DFT results

- ordered MoS0.5Se1.5 (Pmn21, no. 31): r2SCAN+rVV10 (remark: doubtful: it includes the strain energy of another functional's geometry) total-energy difference E − E(ordered P21/m) 0.249 meV/atom
- AgNCO (Pm), Pm order with 100% unlike pairs: rVV10 total-energy difference E − E(ordered P21/m) 62.35 meV/atom
- CdSnSTe (Pm, no. 6): HSE06 (remark: doubtful: it includes the strain energy of another functional's geometry) total-energy difference E − E(ordered P21/m) -35.19 meV/atom
- SbSeCl (C2, no. 5): rVV10 total-energy difference E − E(ordered P21/m) 73.08 meV/atom